Calculated properties

r2SCAN meta-GGA gives neutral V_Pd (site 1 of 3) in Ba-Mg-Pd-In compound Ba₂MgPd₄In₃ (P4̄m2) (simulation box of 30 atoms) an avg. 1NN radial relaxation around the defect (+ outward, − inward) of -0.141 angstrom and a maximum atomic displacement in the host lattice of 0.160 angstrom.
revTPSS gives a neutral Ca interstitial in CaMg8Al4 (C2/m) (26-atom cell, from the pure elements) (remark: doubtful: it includes the strain energy of another functional's geometry) a formation energy of 1.93 eV.
r2SCAN meta-GGA gives a (1 1 0) slab of Zr-Pd-Ag compound ZrPdAg (I4mm) (12.3 Å thin film) a surface energy σ of 1.49 J m⁻².
r2SCAN meta-GGA gives a (1 1 0) slab of Nb-Mo-Pt compound NbMoPt₄ (Pmmm) (9.1 Å thin film) a vacuum work function of 5.15 eV.
r2SCAN meta-GGA predicts that the (100) surface of SrLaSi3 (Cmcm) (9.0 Å film) has an average nearest-neighbour interatomic distance of 2.685 angstrom, a distance between the top and bottom atomic planes of the slab of 7.534 angstrom and a shortest nearest-neighbor distance of 2.304 angstrom.
r2SCAN meta-GGA predicts that neutral V_N in lanthanum gold nitride LaAuN (P4/nmm) (simulation box of 24 atoms) has an avg. 1NN radial relaxation around the defect (+ outward, − inward) of 0.057 angstrom and a maximum atomic displacement in the host lattice of 0.265 angstrom.
PBEsol+SOC gives neutral V_Al (site 1 of 2) in yttrium indium aluminum nitride YInAl₂N₄ (I4̄) (simulation box of 40 atoms) a net μ_spin per cell of 2.999 Bohr magnetons, a max. atomic spin moment m_s of 0.404 Bohr magnetons and a magnitude of the largest atomic orbital magnetic moment of 0.001 Bohr magnetons.
DFT (PBEsol) gives Co_Nb in L12 Ru₃Nb (Pm3̄m) (substituted fraction x = 1/8) (remark: doubtful) a net μ_spin per cell of 0.655 Bohr magnetons.